Simulation summary

TiO₂ with an amorphous structure, reaction Ti-O + H2S → Ti-SH + H-O of one molecule with one Ti-O bond, at one 2.17 Å bond picked as typical, with the attacked Ti bonded to 6 O, and the leaving O to 3 Ti at angles of 102° and 112° to the bond, in the product by r2SCAN+rVV10 (remark: a learned potential made the glass; other bonds change too; the attacked bond doesn't fully break) => Bader charge of the attacked Ti 2.29 e, Bader charge of the leaving O -1.32 e, Bader charge of the molecule's S -0.49 e, Bader charge of the transferred H 0.64 e